First-principles data

4H-silicon carbide (P6₃mc), Ga-F pair (Ga_Si–F_C), 4H polytype, charge +1, spin 1/2, on the hexagonal site of Si and the quasi-cubic site of C, about C1 symmetry, nucleus: Si with 3 C at 1.85 to 1.86 Å, with the most spin / HSE06 (remark: this charge is never the stable one; the isotropic part lacks core polarization) / isotropic ²⁹Si hyperfine coupling a: -253 MHz / axial ²⁹Si hyperfine coupling b (A∥ = a + 2b): -55.6 MHz